First-principles data

Calculations on the (11-20) surface of KLaS2 (R-3m) (8.5 Å film) with HSE12s yield a VBM depth below vacuum of 5.1 eV.